Calculated properties

* m-zirconia, nearest-neighbor Sc(Zr)–Ga(Zr) pair, charge -1, spin 1/2, about C1 symmetry, nucleus: Zr with 7 O at 2.05 to 2.27 Å, 3.68 Å from the atom with the most spin: DFT-HSE06 (remark: this charge is never the stable one; the isotropic part lacks core polarization) ⁹¹Zr anisotropic hyperfine coupling constant b (A∥ = a + 2b) -0.12 MHz
* the reaction Ti(CH3)Cl3* → TiCl3* + CH3* on Si-terminated C54-TiSi2(111) precovered with 10.3 Cl per nm², 1.36 nm² cell: harmonic transition-state theory on rev-vdW-DF2 (remark: this method missed its lab check on clean surfaces' barriers; the layer has a lower arrangement that the search missed; the surface itself rearranges; counts from the reactant's rearranged layer; may include a further rebuilding of the surface; may be too fast, as any rise to the separated fragments isn't counted) log₁₀ of the reaction probability per gas-surface collision at 300 °C, without blocking by the layer -12.7